Simulation summary

LDA run on 3C-SiC [F-43m] (remark: doubtful: it includes the strain energy of another functional's geometry) finished: relative energy E_rel (reference: R3m structure) = 0.81 meV per atom
PBE run on wurtzite zinc(II) sulfide [P63mc, #186], starting from the wurtzite structure finished: relative energy E_rel (reference: R3m structure) = 1.80 meV per atom